## Tb6Ni14B4C in Amm2, spin-restricted
r²SCAN results
density: 9.42 g/cm^3
N(EF): 0.434 per eV per atom

## Ba6Sr4V6O25 in P3, O self-interstitial
r²SCAN results
binding energy of an extra oxygen atom to the host lattice: 1.05 eV
lattice volume expansion due to a single oxygen interstitial: 0.0 Å^3
O-induced change in net cell magnetic moment (one atom added): 0.00 μB

## ScZr5ZnSb in Immm
r²SCAN results
average vacancy-set energy: 1.70 eV

## tungsten(IV) telluride (WTe2) in R3m
r²SCAN+D4 results
mean atomic volume: 26 A^3/atom

## CsBe2ScAl6V2O18 in R-3m, compare: mixture
LDA against the same mixture relaxed again results
energy above the competing phase assemblage in the local-density approximation: 45 meV atom⁻¹

## K2MgSnO4 in I-4
HSE results
mean atomic volume: 17 A^3/atom

## Ba11BiCu6W6O36 in P1
HSE results
net magnetic moment μ: 0.0 μB/atom

## GdAg12Cd12Ga11Te36 in Cm
r²SCAN+rVV10 results
remark: the magnetic order is undecided
largest atomic magnetic moment: 7.04 μB
volume magnetization μ0M: 0.04 T
energy advantage of parallel spin alignment over the best alternative arrangement: 0.0 meV per magnetic atom